First-principles data

| crystal | system | method | remark | E$_{seg}$ (best site, relative to the matching site in bulk NiSi, negative if bound) [eV] |
|---|---|---|---|---|
| P substituting for Ni at the (101) twin boundary in MnP-type NiSi | 0.99 solute atoms per nm² | DFT-PBEsol | not checked against measurements; a lower structure may exist | -1.94 |